| Crystal | Symmetry | Case | Theory | Change in cell volume [%] |
|---|---|---|---|---|
| thallium cadmium zinc fluoride (Tl2CdZnF6) | P4/mmm | under 8 GPa pressure | r2SCAN | -8.266 |
| Hf2TiSiC4 | P3m1 | at 4 GPa | HSE06 | -2.229 |
| TiSi2C3 | P3m1 | under 10 GPa pressure | r2SCAN | -4.423 |
| magnesium zinc oxide (Mg3Zn2O5) | R-3m | under 6 GPa pressure | r2SCAN | -3.089 |
| magnesium zinc selenide (MgZnSe2) | P-4m2 | under 1 GPa pressure | r2SCAN | -1.641 |
| chalcopyrite-type zinc silicon phosphide | - | under 2.5 GPa pressure | r2SCAN | -2.490 |
| MoW3S3Se5 | P3m1 | under 1.5 GPa pressure | r2SCAN+D3(BJ) | -2.932 |
| rubidium lithium tin chloride (RbLiSnCl6) | P312 | under 3 GPa pressure | r2SCAN | -13.61 |